At the r2SCAN+rVV10 level, NaTlCl2 (Cmcm) shows a formation energy per atom of -1.6 eV atom⁻¹.
According to r2SCAN+rVV10, Tl6SnI10 (P-31m) has an atomic volume of 37 Å³/atom.
At the r2SCAN level, KNi3CrO8 (Cm) shows a theoretical density of 5.04 g/cm³, an energy relative to the most stable decomposition products of 73 meV/atom, an atomisation energy per atom of 4.56 eV atom⁻¹ and a N(EF) of 0.30 per eV per atom.
At the r2SCAN+rVV10 level, RbCu3O4 (Cmmm) shows an atomic volume of 16 Å³/atom.
At the r2SCAN+U level, Li4CoFe3O8 (C2) shows a theoretical density of 3.46 g/cm³ and an energy relative to the most stable decomposition products of 60 meV/atom.
At the r2SCANh level, FeAu(CO3)2 (P-1) shows an atomic volume of 12 Å³/atom.
At the r2SCAN+rVV10 level, Tl2BaSnSe4 (I-42m) shows an atomic volume of 30 Å³/atom.
At the r2SCAN level, CuO (P4/mbm) (remark: the magnetic order is undecided) shows a magnetic moment of 0.2 μ_B/atom.
According to r2SCAN+U, Na4CuNi3O8 (C2/m) (remark: the magnetic order is undecided) has a maximum local magnetic moment of 1.00 μB, a μ0M of 0.00 T and a FM stabilisation energy against the most favourable competing order of -3.7 meV per magnetic atom.
According to PBE0, HfZr2Si3O12 (Fddd) has an atomic volume of 11 Å³/atom.
At the r2SCAN+rVV10 level, Zn4MnTe5 (I-4) shows an atomic volume of 29 Å³/atom.
According to HSE06, Mg3NF3 (Pm-3m) has a theoretical bandgap of 5.3 eV.
At the r2SCAN+U level, CuMnMoO5 (C2/c) shows a theoretical density of 4.67 g/cm³.
Measurements on FeAs (Pnma) find a density of 7.85 g/cm³ (orthorhombic). According to r2SCAN, MnP-type iron arsenide has a theoretical density of 7.75 g/cm³, an atomisation energy per atom of 3.87 eV atom⁻¹ and a N(EF) of 0.075 per eV per atom.
In experiments on MnFe2O4 (Fd-3m), the saturation magnetisation is 0.51 T (298 K). In experiments on MnFe2O4 (spinel, Fd-3m), the ordered moment is 4.6 μB (for Mn, 4.2 K, tetrahedral A-site average, about 81% Mn, rest Fe, neutron diffraction). According to r2SCAN+U, Mn ferrite (MnFe2O4) (Imma) has a maximum local magnetic moment of 4.09 μB, a μ0M of 0.76 T and a FM stabilisation energy against the most favourable competing order of -282 meV per magnetic atom.
According to HSEsol, KMg2AlTe4 (P3121) has a formation energy per atom of -0.9 eV atom⁻¹.